Formula  Symmetry  Case  Method  Remark  a_iso(⁹¹Zr) [MHz]
baddeleyite (zirconium oxide)  -  Co at the Zr position, charge 0, spin 5/2, about C1 symmetry, nucleus: Zr with 7 O at 2.05 to 2.26 Å, 3.8 Å from the atom with the most spin  DD-PBE0 on HSE06 geometries  hardly checked against measurements for such a metal; the isotropic part is numerically unsure by about 3 MHz; the isotropic part lacks core polarization  -3.88
ordered Hf0.5Zr0.5O2  Pc, No. 7  Pt at the Hf position, polar orthorhombic phase, Hf and Zr in alternate (001) planes, charge -1, spin 1/2, about C1 symmetry, nucleus: Zr with 7 O at 2.03 to 2.28 Å, 3.22 Å from the atom with the most spin  DD-PBE0 on HSE06 geometries  hardly checked against measurements for such a metal; the isotropic part is numerically unsure by about 3 MHz; the isotropic part lacks core polarization  3.06